| Compound | Space group | System | Functional | Site-averaged isomer shift δIS (CaSnO3 or SnO2 reference) [mm/s] |
|---|---|---|---|---|
| Sc6Co2Sn | Immm | 119Sn Mössbauer spectrum | r2SCAN meta-GGA | 1.71 |
| Mg8Pd2Sn3 | #65 | 119Sn Mössbauer spectrum | r2SCAN meta-GGA | 2.20 |
| YNbNi2Sn2 | #31 | 119Sn Mössbauer spectrum | r2SCAN meta-GGA | 1.57 |
| ordered Sn2Sb0.5As2.5 | #139 | 119Sn Mössbauer spectrum | r2SCAN meta-GGA | 2.56 |
| LiAu3Sn4 | P63mc | 119Sn Mössbauer spectrum | r2SCAN meta-GGA | 2.29 |
| HoMn6Sn6 | P6/mmm | 119Sn Mössbauer spectrum | r2SCAN meta-GGA | 1.90 |
| LaSn2 | #65 | 119Sn Mössbauer spectrum | r2SCAN meta-GGA | 2.27 |
| MnSn2 | #70 | 119Sn Mössbauer spectrum | r2SCAN meta-GGA | 2.33 |
| ordered Sn3AsTe0.5S1.5 | #12 | 119Sn Mössbauer spectrum | r2SCAN+rVV10 | 3.06 |
| Remeika phase Nd3Co4Sn13 | #223 | 119Sn Mössbauer spectrum | r2SCAN meta-GGA | 2.16 |
| ordered BaZn2Sn1.5Ge0.5 | #115 | 119Sn Mössbauer spectrum | r2SCAN meta-GGA | 1.96 |
| Sn5TeSe5 | C2/m | 119Sn Mössbauer spectrum | r2SCAN+rVV10 | 3.19 |
| Ba2Pd4AuSn3 | #115 | 119Sn Mössbauer spectrum | r2SCAN meta-GGA | 1.96 |
| Y2CuSn2 | #12 | 119Sn Mössbauer spectrum | r2SCAN meta-GGA | 1.78 |
| La8Sn5Te | #82 | 119Sn Mössbauer spectrum | r2SCAN meta-GGA | 1.91 |
| Ca3Ag2Sn4 | #12 | 119Sn Mössbauer spectrum | r2SCAN meta-GGA | 2.03 |
| CsRbMgSn | #38 | 119Sn Mössbauer spectrum | r2SCAN meta-GGA | 2.08 |
| Ca5AgSn4 | #123 | 119Sn Mössbauer spectrum | r2SCAN meta-GGA | 2.21 |
| Co3InSn5 | #12 | 119Sn Mössbauer spectrum | r2SCAN meta-GGA | 2.24 |
| Ba2MgSn7 | #115 | 119Sn Mössbauer spectrum | r2SCAN meta-GGA | 2.45 |
| LiErSn | #186 | 119Sn Mössbauer spectrum | r2SCAN meta-GGA | 1.73 |
| SrMgSnSe4 | Fdd2 | 119Sn Mössbauer spectrum | r2SCAN+rVV10 | 1.56 |
| Ba3Zn2Sn3 | Cmcm | 119Sn Mössbauer spectrum | r2SCAN meta-GGA | 2.01 |
| ordered SrPd2Sn1.5Ge0.5 | #115 | 119Sn Mössbauer spectrum | r2SCAN meta-GGA | 1.87 |